the Ge(GeH$_{3}$)(SiH$_{3}$)(OH)-SiH$_{3}$ + HO$_{2}$⁻ reaction in aqueous solution (Ge–Si bond oxidation, SiGe cluster model) (stepwise oxidation mechanism, 3 additional explicit waters, etchant concentration 1 mol/L) was studied in ωB97M-V/SMD//B3LYP-D4 (remark: this method missed its lab check; ωB97M-V's barriers for Ge and SiGe are far above those from measured etch rates), where its Gibbs energy barrier at 25 °C (largest rise from the reactants or any minimum reached first) equals 45.3 kJ/mol, its log10 of the Eyring rate per bond in s⁻¹ (25 °C, 1 mol/L of etchant) equals 4.9 and its log10 of the second-order Eyring rate constant per bond in L mol⁻¹ s⁻¹ (25 °C, dilute limit) equals 7.3.